At the r2SCAN+rVV10 level, the reaction Zr-O + CH3OH → Zr-OCH3 + H-O of one molecule with one Zr-O bond in a-ZrO₂ (at one 2.18 Å bond picked for a low product, with the attacked Zr bonded to 6 O, and the leaving O to 4 Zr at angles of 100°, 103° and 106° to the bond, with the molecule beside it, before it reacts) (remark: a learned potential made the glass; other bonds change too) shows a net Bader charge of the zirconium atom under attack of 2.64 e, a Bader effective charge of the departing O atom of -1.34 e, a net Bader charge on the reacting molecule's O of -1.26 e and a transferred-H Bader charge of 0.64 e.